Li-Y compound LiY₃ [P6₃/mmc, hexagonal] by r2SCAN -> volume 30.3 Å³/atom
Sc-Rh-Ni compound Sc₃RhNi₂ [P4/mmm, tetragonal] by PET-OMat-S (machine-learned potential) (remark: without LO-TO splitting) -> top zone-centre optical mode 283 cm⁻¹
Nb-Ni-Al compound NbNi₂Al₅ [I4/mmm, tetragonal], (100) surface, 9.8 Å thick by EV93 -> calculated band-gap energy 0.00 eV
strontium scandium oxide Sr₂Sc₂O₅ [C2/m, monoclinic], (010) surface, 8.2 Å thick by HSE06 -> CBM depth below vacuum 1.12 eV
iridium platinum boride IrPt₂B₂ [C2/m, monoclinic] by SCAN+rVV10 (remark: doubtful: it includes the strain energy of another functional's geometry) -> formation enthalpy -0.22 eV/atom
ramsdellite-type titanium dioxide, W at the Ti position, 1/8 substitution by PBEsol+SOC (remark: doubtful: the moment doesn't fit the electron count, so bands are partly filled on this k-mesh) -> total spin moment m_s of the cell 1.727 Bohr magnetons, largest local magnetic moment (spin contribution) 0.687 Bohr magnetons, largest single-atom μ_orb (magnitude) 0.169 Bohr magnetons
cadmium lead mercury selenide CdPbHg₆Se₈ [Pm, monoclinic] by r2SCAN -> calculated band-gap energy 0.20 eV
scandium hafnium tantalum nitride Sc₄Hf₃TaN₈ [R3̄m, rhombohedral], P at the N position (next to 3 Hf and 3 Sc), 1/16 substitution by r2SCAN (remark: doubtful) -> substitution energy 3.88 eV
Hf-Rh-Pd-Al compound Hf₃RhPd₂Al₃ [P6̄2m, hexagonal] by mBEEF -> DOS within ~0.2 eV of E_F 0.553 states/eV per atom
Y4ZnC2Bi [P-6m2], (11-20) surface, 3.6 Å film by HSE06 -> DOS within ~0.2 eV of E_F 0.360 states/eV per atom
Ba2Pt4InSn [P-3m1], (10-10) surface, 12.0 Å film by HSE06 -> DOS within ~0.2 eV of E_F 0.451 states/eV per atom
A15 Mo₃Ge [Pm3̄n, cubic] by PBEsol -> unit-cell edge length a 4.904 Å [experimental value: a = 4.93 Å (cubic)]
Mn-Rh-Ga compound MnRh₃Ga₂ [P2/m, monoclinic] by SevenNet-l3i5 (machine-learned potential) (remark: doubtful: it relaxed to a cell whose proportions differ from the given one's by over 8%) -> volume 14.0 Å³/atom
Ni-Ag-Al compound NiAg₂Al₄ [I4mm, tetragonal] by r2SCAN (remark: doubtful: it includes the strain energy of another functional's geometry) -> formation enthalpy -0.16 eV/atom
Ti₄C₂PSe [P6̄m2, hexagonal], neutral P-on-Se antisite, 32 atoms per supercell by r2SCAN+SOC -> DOS within ~0.4 eV of E_F 0.430 states/eV per atom
Y2Mn3FeSi4 [P-4m2], Co substituting for Fe, 1 in 4 by PBEsol+DMFT -> largest screened d-shell local moment in the paramagnetic phase 2.315 Bohr magnetons, largest instantaneous d-electron local moment 2.800 Bohr magnetons
HgGeSe [Pmn21], (110) surface, 16.6 Å film by LDA -> VBM depth below vacuum 4.74 eV
scandium zinc oxide Sc₂Zn₂O₅ [R3m, rhombohedral], Pb at the Sc position (5-fold site), 1/8 substitution by r2SCAN -> calculated maximum gap around the Fermi energy 1.172 eV, calculated energy gap between occupied and unoccupied states 0.000 eV
AlB₃N₄ [P4̄3m, cubic], neutral vacancy on the B sublattice, 32 atoms per supercell by rSCAN -> total spin moment m_s of the cell 3 Bohr magnetons, largest local magnetic moment (spin contribution) 0.451 Bohr magnetons
Sc-Hf-Ir compound Sc₂HfIr₃ [P4/mmm, tetragonal], (101) surface, 11.9 Å thick by TM -> work function φ 3.66 eV
ordered Mg₀.₂Cd₀.₄Hg₀.₄Te [R3m, rhombohedral], (112̄0) surface, 4.6 Å thick by HSE06 -> calculated band-gap energy 2.51 eV
Ag-Sn compound Ag₅Sn [R32, rhombohedral], Pb at the Sn position, 25% Pb doping by r2SCAN -> DOS within ~0.4 eV of E_F 0.277 states/eV per atom
ScHf₂NiCu₂Al₃ [Amm2, orthorhombic], neutral Al-on-Ni antisite, 36 atoms per supercell by MS-B86bl -> DOS within ~0.4 eV of E_F 0.542 states/eV per atom
magnesium zinc cobalt fluoride Mg₂ZnCoF₈ [P1̄, triclinic] by LDA+U -> largest local magnetic moment (spin contribution) 2.706 Bohr magnetons
indium gallium arsenide InGa₂As₃ [Pmm2, orthorhombic] by HSE03 -> calculated maximum gap around the Fermi energy 0.702 eV, calculated energy gap between occupied and unoccupied states 0.702 eV
radium telluride [Fm3̄m, cubic], (110) surface, 12.6 Å thick by PBEsol -> VBM depth below vacuum 3.80 eV
NiSeO3 [Pnma] by HISS (remark: not the ground state) -> largest local magnetic moment (spin contribution) 1.795 Bohr magnetons [experimental value: ordered moment 2.11 μB (perovskite, for Ni, 2.3 K, neutron powder diffraction)]
barium magnesium silicide Ba₂Mg₃Si₄ [C2/m, monoclinic], Al at the Mg position (site 2 of 3), 16.7% Al doping by WC -> DOS within ~0.4 eV of E_F 0.314 states/eV per atom
BaSi₄O₉ [P6̄c2, hexagonal], Be at the Si position (4-fold site), 1/8 substitution by HSE06 -> calculated maximum gap around the Fermi energy 3.553 eV, calculated energy gap between occupied and unoccupied states 1.732 eV, total spin moment m_s of the cell 2 Bohr magnetons, largest local magnetic moment (spin contribution) 0.720 Bohr magnetons
Zr-Ru-Rh compound Zr₃RuRh₂ [P3̄m1, trigonal], (101̄0) surface, 4.0 Å thick by LDA (remark: doubtful: it includes the strain energy of another functional's geometry) -> γ_surf 2.15 J m-2
Ga₂Al₄N₃As₃ [P3m1, trigonal], Te at the As position (next to 1 Al and 3 Ga), 1/9 substitution by PBEsol -> substitution energy 1.27 eV
NbS2, P substituting for S in a sheet, 1 in 24 by r2SCAN (remark: doubtful: the cells may differ in a second way, such as a distortion that only some of them made, so their differences needn't come from the stated change) -> substitution energy 1.26 eV